Calculated properties

Formula, Space group, System, Theory, Remark, Density of states within about 0.4 eV of the Fermi level [states/eV per atom]
CoWP, "Pnma, no. 62", under +3% shear between [100] and [010], GGA-PBE, "doubtful: the average over energy may be far from the value at the Fermi level itself, and can even change the other way", 0.640